First-principles data

Formula; Space group; Case; Method; Surface energy [J/m2]
FeSi-type RuSi; P2₁3, No. 198; (001) surface plane, 4.7 Å film; GGA-PBE; 1.96
Fe₂CoNiB₂ (iron cobalt nickel boride); Fmm2, No. 42; (110) surface plane, 3.6 Å film; MACE-MPA-0 (machine-learned potential); 2.49
RbNaHI; P4mm, No. 99; (110) surface plane, 9.2 Å film; PET-OMat-S+D3(BJ) (machine-learned potential); 0.16
Mg-Ag compound MgAg; R3̄m, No. 166; (101̄0) surface plane, 4.3 Å film; GGA-PBEsol; 0.91